| crystal | symmetry | system | theory | result |
|---|---|---|---|---|
| antifluorite K2O | Fm-3m | -0.8% uniaxial strain along [111] | PET-OMAD-S (machine-learned potential) | strain energy E_s 0.096 meV per atom; tension-positive uniaxial stress -0.182 GPa |
| scandium aluminate | R3c | -1.5% (0001) biaxial strain | SevenNet-0 (machine-learned potential) | strain energy E_s 6.078 meV per atom; avg. in-plane stress (+ = tension) -6.538 GPa |
| Al1 As5 Ga7 P3 | Pm | +2% (001) biaxial strain | PET-OMAD-S (machine-learned potential) | strain energy E_s 8.169 meV per atom; avg. in-plane stress (+ = tension) 2.927 GPa |
| MgSiN2 | R3m | +1.5% biaxial strain in the (0001) plane | SevenNet-0 (machine-learned potential) | strain energy E_s 5.140 meV per atom; avg. in-plane stress (+ = tension) 4.858 GPa |
| Cu1 Ge2 N3 | Cmc21 | under biaxial strain of -2.4% in the (001) plane, other dimensions fixed | PET-MAD-S 1.6 (machine-learned potential) | strain energy E_s 18.27 meV per atom; avg. in-plane stress (+ = tension) -11.49 GPa |
| BaSrCa2Sn2 | Pmn21 | +1.8% shear strain between [001] and [100] | PET-OMAD-S (machine-learned potential) | strain energy E_s 0.800 meV per atom; stress in shear 0.418 GPa |
| Cd5 S4 Se1 | Imm2 | uniaxially strained by +2.4% along [001], zero transverse strain | Stillinger-Weber (force field) | strain energy E_s 4.532 meV per atom; tension-positive uniaxial stress 2.371 GPa |
| NiAs-type niobium monosulfide | P63/mmc | +3% (0001) biaxial strain | CHGNet 0.3.0 (machine-learned potential) | strain energy E_s 10.28 meV per atom; avg. in-plane stress (+ = tension) 2.698 GPa |
| Au2 In6 Sn1 | P-3m1 | -2.4% (0001) biaxial strain | SevenNet-0 (machine-learned potential) | strain energy E_s 2.553 meV per atom; avg. in-plane stress (+ = tension) -0.619 GPa |
| Ca2 Ge1 Hg3 | R-3m | uniaxially strained by +3% along [11-20], zero transverse strain | PET-OMat-S (machine-learned potential) | strain energy E_s 4.450 meV per atom; tension-positive uniaxial stress 1.726 GPa |
| Ca3 La3 Sn2 | Pmmm | -4.5% (001) biaxial strain | PET-MAD-S 1.6 (machine-learned potential) | strain energy E_s 32.63 meV per atom; avg. in-plane stress (+ = tension) -4.082 GPa |
| orthorhombic lanthanum vanadite | - | +0.5% (001) biaxial strain | SevenNet-0 (machine-learned potential) | strain energy E_s 0.275 meV per atom; avg. in-plane stress (+ = tension) 0.725 GPa |